DFT results

When a neutral vacant zinc site (Va(Zn)) in monoclinic Mg5ZnIn2 (C2/m, monoclinic) (periodic cell with 32 atoms) is calculated with DFT-HSE06, the density of states within about 0.4 eV of the Fermi energy is 0.335 states/eV per atom.

When the neutral magnesium self-interstitial (Mg(i)) in tetragonal MgAg5Zn (P4/mmm, tetragonal) (periodic cell with 28 atoms) is calculated with N12, the density of states within about 0.4 eV of the Fermi energy is 0.297 states/eV per atom.

We ran r²SCAN+SOC on a gold-on-platinum substitution (Au(Pt)) (next to 8 Al, 1 Cu, 4 Ni and 1 Pt) in monoclinic Pt2Ni3CuAl6 (Cm, monoclinic) (1-in-6 replacement) and found that its density of states within about 0.4 eV of the Fermi energy is 0.288 states/eV per atom.

When cubic Mo6GaSi (Pm-3, cubic) is calculated with DFT-r2SCAN, the density of states within about 0.4 eV of the Fermi energy is 0.447 states/eV per atom.

We ran r²SCAN+SOC on Ga substituting for Ge in LaTaGe (P4/nmm) (1 in 8) and found that its density of states within about 0.4 eV of the Fermi energy is 0.726 states/eV per atom.

We ran MS-B86bl on a neutral Mg-on-Y antisite in Mg3Y3IrCuZn (P3) (27-atom cell) and found that its density of states within about 0.4 eV of the Fermi energy is 0.708 states/eV per atom.

When cubic NbV2 (Fd-3m, cubic) is calculated with DFT-r2SCAN, the density of states within about 0.4 eV of the Fermi energy is 1.292 states/eV per atom.

We ran vdW-DF2 on Pt substituting for Pd (site 1 of 5) in NbPd14Ag (P4/mmm) (1 in 28) and found that its density of states within about 0.4 eV of the Fermi energy is 1.052 states/eV per atom.